Calculated properties

Calculations on the surface reaction H2O(ads) + O(ads) → 2 OH(ads) on Si-terminated NbSi2(10-12) with rev-vdW-DF2 (remark: this method missed its lab check; the surface itself rearranges) yield an activation barrier from the separately adsorbed reactants of 0.12 eV.
With transition-state theory on r²SCAN+rVV10, we obtain for tricarbonyl(trimethylenemethane)ruthenium adsorbed on a full inhibitor layer of (tert-butyl)(dimethylamino)dimethylsilane (bound by SiMe2(tBu)(NMe2) + H* → SiC6H15* + C2H7N; 2.1 per nm²) on amorphous SiO2 with 4.1×10¹⁴ OH/cm² (1.45 nm² cell, gas at 10 Pa) (remark: not checked against measurements; one patch of a glass that a learned potential made; the slab has a lower form; with estimated vibrations) a log10 of the equilibrium fractional coverage by the intact molecule, ignoring reactions (250 °C) of -8.2.
With PBEsol on r²SCAN+rVV10 geometries, we obtain for a free-standing (101) slab of polar orthorhombic (Pca21) Hf0.5Zr0.5O2 with 8 cation layers (polar axis c, Hf and Zr in alternate planes, at -1.5% biaxial strain, with 1 × (OH⁻ added on the positive face and H⁺ added on the negative face) per 36 Å² cell) (remark: not checked against measurements) a surface energy (mean of both faces, relative to the equally strained crystal and free H2O at 0 K) of 1.1 J/m2, an energy relative to the bulk monoclinic (P21/c) phase without strain and free H2O at 0 K of 386.5 meV per cation and an energy of the equally strained crystal that it was cut from relative to the bulk monoclinic (P21/c) phase without strain of 70.5 meV per cation.
With r²SCAN+rVV10, we obtain for monoclinic (P21/c) HfO2 with La on 3.12% of the cation sites and F on 1.56% of the anion sites (stress-free, one quasi-random Hf31LaO63F cell) a mean Born effective charge of La of 4.30 e, a mean Born effective charge of Hf of 5.13 e, a mean Born effective charge of O of -2.57 e and a mean Born effective charge of F of -1.56 e.